Calculations on Co4 Fe4 Ni1 Pt1 (Amm2) with PET-OMat-S (machine-learned potential) yield an enthalpy of formation of -0.02 eV/atom.

Calculations on Ag4MoWO8 (F-43m) with SCAN+rVV10 yield an enthalpy of formation of -1.37 eV/atom.

Calculations on a neutral Cu-on-Ti antisite in TiMoCu (P4/nmm) (24-atom cell) with PBEsol yield a DOS near E_F (about ±0.4 eV) of 0.628 states/eV per atom.

With r2SCAN, we obtain for Al2 Ge2 Yb1 (P-3m1) (remark: doubtful) a DOS near E_F (about ±0.4 eV) of 2.664 states/eV per atom.

Calculations on Fe1 Mn2 Ni3 Pd2 (P2/m) with r2SCAN (remark: not the ground state) yield a DOS near E_F (about ±0.4 eV) of 0.632 states/eV per atom, a DOS spin polarization near E_F of -56.44 %, a Hill-averaged shear modulus G_H of 56.84 GPa, a Hill Young's modulus E_H of 152.2 GPa, a largest atomic spin magnetic moment of 3.955 Bohr magnetons and a ν (Hill average) of 0.339.

With HSE06, we obtain for Ba2 O6 Sn1 Ti1 (Fm-3m) a calculated largest E_g near the Fermi energy of 4.484 eV and a calculated energy of the lowest unoccupied state relative to the highest occupied state of 4.484 eV.

With optB88-vdW, we obtain for Au incorporated on the Mo sublattice (Au_{Mo}) in Mo1 O4 Sr1 (C2/c) (1 of 4 replaced) a total spin moment m_s of the cell of 3 Bohr magnetons and a largest atomic spin magnetic moment of 0.585 Bohr magnetons.

With rev-vdW-DF2, we obtain for Al1 Fe1 Mn1 Mo1 (F-43m) (remark: doubtful: it includes the strain energy of another functional's geometry) an enthalpy of formation of -0.26 eV/atom.

Calculations on Hg substituting for Zn (6-fold site) in TaZn2 (P63/mmc) (1 in 24) with r2SCAN+SOC yield a DOS near E_F (about ±0.4 eV) of 0.543 states/eV per atom.

With B3LYP, we obtain for Ga substituting for Al (site 2 of 4) in In2Al4As5Sb (P3m1) (1 in 16) a calculated largest E_g near the Fermi energy of 1.214 eV and a calculated energy of the lowest unoccupied state relative to the highest occupied state of 1.214 eV.

Calculations on O8 V1 W3 (Immm) with r2SCAN yield a DOS near E_F (about ±0.4 eV) of 0.315 states/eV per atom, a DOS spin polarization near E_F of -21.76 %, a largest atomic spin magnetic moment of 1.786 Bohr magnetons and an E_mix (ref. VO2 and WO2, both P42/mnm) of -61.80 meV atom⁻¹.

Calculations on Co3NiAl3 (R3m) with PET-OMat-S (machine-learned potential) yield a min. optical phonon freq. at Γ (imag. as negative) of 69.20 cm⁻¹.